{"compound": "AlGeTe", "space_group": "R-3m", "system": "scheme: MBD-FI, parts: layers", "method": "the tool for HSE06 with many-body dispersion", "HSE06 exfoliation energy without dispersion correction [meV/Å^2]": -1.2}
{"compound": "brucite Mg(OH)2", "space_group": "P-3m1", "system": "scheme: MBD-FI, parts: layers", "method": "HSE06 without dispersion (on r2SCAN+rVV10's structures)", "HSE06 exfoliation energy without dispersion correction [meV/Å^2]": 9.1}
{"compound": "GeS", "space_group": "No. 63", "system": "scheme: MBD-FI, parts: layers", "method": "HSE06 without dispersion (on r2SCAN+rVV10's structures)", "HSE06 exfoliation energy without dispersion correction [meV/Å^2]": 5.5}
{"compound": "AlScTe3", "space_group": "No. 40", "system": "scheme: MBD-FI, parts: layers", "method": "HSE06 without dispersion (on r2SCAN+rVV10's structures)", "HSE06 exfoliation energy without dispersion correction [meV/Å^2]": -1.1}
{"compound": "o-PSi", "system": "scheme: MBD, parts: layers", "method": "HSE06 without dispersion (on r2SCAN+rVV10's structures)", "HSE06 exfoliation energy without dispersion correction [meV/Å^2]": -1.4}